* CsRb2MgBr5 (Immm): DFT (r2SCAN) static εr 7
* BaPdAgZn (R3m): r2SCAN-L V/N 25 Å^3/atom